## Pt5In3 (Cmmm)
DFT (r2SCAN) results
mean Bader basin volume (Pt): 18.8 Å³
mean Bader basin volume (In): 13.8 Å³

## Co2VSe4 (C2/m, No. 12)
DFT (r2SCAN) results
mean Bader basin volume (Co): 10.7 Å³
mean Bader basin volume (V): 10.3 Å³
mean Bader basin volume (Se): 22.8 Å³

## LiOsF6 (R-3, No. 148)
DFT (r2SCAN) results
mean Bader basin volume (Li): 3.0 Å³
mean Bader basin volume (Os): 10.4 Å³
mean Bader basin volume (F): 14.4 Å³

## Y3Te4 (I4/mmm, No. 139)
r²SCAN+rVV10 results
mean Bader basin volume (Y): 16.6 Å³
mean Bader basin volume (Te): 44.2 Å³